Calculated properties

Q: What does ωB97M-V//r2SCAN+rVV10 give for the ligand transfer F* + HBr → Br* + HF, which hands Br to a top Si atom (originally bonded to 3 N and 1 F) on β-Si3N4(0001) with 6.0 F and 6.0 NH per nm² (1.50 nm² cell) (remark: not checked against measurements)?
A: The initial-state adsorption energy E_ads (negative values indicate binding) is -0.26 eV, the energy of the separated products relative to the separated reactants is 0.67 eV, the E(adsorbed products) − E(separated reactants) is 0.47 eV and the desorption energy of the volatile product is 0.21 eV.

Task: estimate the HSE06-D3(BJ)//r2SCAN+rVV10 result for the ligand transfer O* + MoF6 → O-MoF5* + F*, which hands F to a top Al atom (originally bonded to 3 O) on uncovered amorphous Al2O3 surface (1.11 nm² cell) (remark: not checked against measurements; a ligand has nearly transferred in the adsorbed state; one patch of a glass that a learned potential made).
Answer: initial-state adsorption energy E_ads (negative values indicate binding) -2.52 eV

Q: What does RPBE//r2SCAN+rVV10 give for the etch step (*Ge)GeH2F + H2O(g) → *GeH + GeH2F(OH)(g) (H2O breaking the last Ge-Ge back bond) on H-Ge(111) surface with each top Ge atom singly terminated (1.25 nm² cell) (remark: not checked against measurements)?
A: The binding energy of the reactant to the surface (negative if bound) is 0.06 eV, the E_rxn (non-interacting products minus non-interacting reactants) is 0.07 eV, the final-state energy relative to the separated reactants (products still adsorbed) is 0.21 eV and the desorption energy E_des of the volatile product is -0.14 eV.

Q: What does HSE06-D3(BJ)//r2SCAN+rVV10 with a CCSD(T) cluster correction give for the reaction Ge-O-H* + SiMe3(NMe2) → Ge-O-SiMe3* + HNMe2 (next cycle's ligand exchange; following O-H* + GeCl4 → O-GeCl3* + HCl and then O-GeCl3* + H2O → O-GeCl2(OH)* + HCl and then O-GeCl2(OH)* + H2O → O-GeCl(OH)2* + HCl and then O-GeCl(OH)2* + H2O → O-Ge(OH)3* + HCl; the grafted Ge is bonded to one O of the surface) on α-cristobalite SiO2(101) with 4.9 single silanols per nm² (1.63 nm² cell) (remark: not checked against measurements)?
A: The initial-state adsorption energy ΔE_ads (negative if energetically favourable) is -1.00 eV, the E_rxn (non-interacting reactants to non-interacting products) is -1.06 eV, the energy change on going from infinitely separated reactants to surface-bound products, before any desorb is -1.37 eV and the E_des of the gas-phase product is 0.32 eV.